Computed values

With LDA, we obtain for a (11-20)-oriented CdHgSTe surface (R3m, #160) (thickness t = 8.7 Å) (remark: doubtful: it includes the strain energy of another functional's geometry) a surface energy σ of 0.32 J/m^2.
With PBEsol+U, we obtain for a (110)-oriented zircon-type yttrium orthovanadate surface (thickness t = 10.0 Å) (remark: doubtful: it includes the strain energy of another functional's geometry) a surface energy σ of 0.85 J/m^2.